{"compound": "PdNi4In", "space_group": "F-43m, no. 216", "method": "SCAN", "E_f [eV per atom]": 0.0}